orthorhombic ordered Sr1.5Ca0.5Ga (space group Immm) / r²SCAN / volume: 35.9 Å³ per atom
orthorhombic Y2Ag7 (space group Cmcm) / r²SCAN / volume: 20.0 Å³ per atom
Nb4Fe2N (space group Fd-3m) / r²SCAN / volume: 14.2 Å³ per atom
monoclinic LiSnI4 (space group C2/m) / r2SCAN+rVV10 / volume: 35.3 Å³ per atom
C11H11Br2N2Sb (space group P21/m) / r2SCAN+rVV10 / volume: 11.9 Å³ per atom
rhombohedral Fe4Co8Ga3Si (space group R-3m) / r²SCAN / volume: 11.3 Å³ per atom
Ba6PtAs2N (space group P21/c) / r2SCAN+rVV10 / volume: 34.2 Å³ per atom
tetragonal Ba2Ag4InGe3 (space group P-4m2) / r²SCAN / volume: 23.9 Å³ per atom
triclinic Sc4Hf3O12 (space group P1) / r²SCAN / volume: 11.6 Å³ per atom
triclinic NaAuF5 (space group P-1) / r²SCAN / volume: 14.3 Å³ per atom
trigonal Ca2SnTe3 (space group P-3m1) / r2SCAN+rVV10 / volume: 32.2 Å³ per atom
monoclinic In2GeI8 (space group C2/m) / r2SCAN+rVV10 / volume: 41.5 Å³ per atom
orthorhombic TlGdMnSe3 (space group Cmcm) / r2SCAN+rVV10 / volume: 27.3 Å³ per atom
monoclinic Tl2LaBiSe4 (space group P2/m) / r2SCAN+rVV10 / volume: 30.6 Å³ per atom
monoclinic KLiInCl3 (space group P21/m) / r2SCAN+rVV10 / volume: 28.3 Å³ per atom
Ba2AtBr3 (space group P-4m2) / r2SCAN+rVV10 / volume: 40.9 Å³ per atom